First-principles data

[RPBE//r2SCAN+rVV10] Cl-covered Si(110), reaction SiCl2(g) + Cl* → SiCl3* (insertion in a surface bond) at a surface Si atom, 1.25 nm² cell (remark: not checked against measurements; includes the strain of a crowded layer): energy of adsorption before reaction, with negative values for bound states = 0.16 eV, E(product) − E(separated reactants) = 0.19 eV